| formula | space group | system | theory | remark | work function [eV] |
|---|---|---|---|---|---|
| LaFe2Si | R3m | (11-20) surface, 5.9 Å film | r2SCAN+SOC | doubtful | 3.57 |
| SrAgCu | - | thin film exposing the (11-20) face, ~11 Å thick, outermost Ag replaced by Au | v2-sregTM | - | 3.23 |
| HfPo | #194 | (11-20) slab, 5.6-Å-thick slab | DFT-HSE06 | - | 3.60 |
| NbW₂S₃Te₃ | #8 | two-dimensional crystal, layer count 2 | r2SCAN+rVV10 | doubtful | 5.05 |
| α′-Ag₃In | - | (3 1 1) slab, 7.5-Å-thick slab | rMS-RPBEl | - | 4.09 |
| BaCa₄Zn | #123 | (1 1 0) slab, 10.8-Å-thick slab | MGGAC | - | 2.60 |
| Fe₂CoPtB₂ | #42 | (1 1 0) slab, 3.7-Å-thick slab | DFT-HSE06 | - | 4.46 |
| TaVWSi₆ | #42 | (0 1 0) slab, 11.9-Å-thick slab | DFT-r2SCAN | - | 4.34 |
| La₃GeN | #127 | (1 0 0) slab, 7.0-Å-thick slab | r2SCAN-L | - | 2.53 |
| V₂GaC MAX phase | - | (10-10) slab, 7.5-Å-thick slab | r2SCAN+SOC | - | 4.19 |
| ordered Ba₀.₅Sr₀.₅Au₂ | #191 | (11-20) slab, 9.5-Å-thick slab | TASK | - | 2.54 |
| In₄GaAsSb₄ | #119 | (1 0 0) slab, 6.7-Å-thick slab | DFT-PBEsol | doubtful | 4.55 |
| Ti₆InSb₂ | #189 | (10-10) slab, 12.5-Å-thick slab | DFT-PBEsol | - | 4.03 |
| ScTiIrNi | F-43m | (110) surface, 10.9 Å film | rMS-RPBEl | - | 3.67 |
| CoNi₄Cu₅ | #12 | (1 0 0) slab, 6.2-Å-thick slab | DFT-PBEsol | - | 4.66 |
| CoPdSn₂ | #164 | (10-10) slab, 10.2-Å-thick slab | BLYP | - | 3.89 |
| Mg₂GaAl₂ | #10 | (1 0 0) slab, 13.0-Å-thick slab | DFT-HSE06 | doubtful | 3.67 |
| Pd₃InSn₂ | #63 | (1 1 0) slab, 12.2-Å-thick slab | r2SCAN+SOC | - | 4.36 |
| Zr₂Sn | #62 | (0 0 1) slab, 13.7-Å-thick slab | DFT-HSE06 | - | 3.18 |
| Pd3AuSn6 | R-3m | (11-20) surface, 4.4 Å film | rev-vdW-DF2 | - | 4.47 |
| FePt4Pd | P4/mmm | (110) surface, 5.8 Å film | HISS | doubtful | 5.17 |
| Y₂AuAg₃ | #99 | (1 1 0) slab, 7.8-Å-thick slab | DFT-PBEsol | - | 3.68 |
| MgRhSb | F-43m | (110) surface, 8.7 Å film | DFT-PBEsol | - | 4.15 |
| HfNiSi₂ | #129 | (1 0 0) slab, 14.6-Å-thick slab | DFT-PBEsol | - | 4.42 |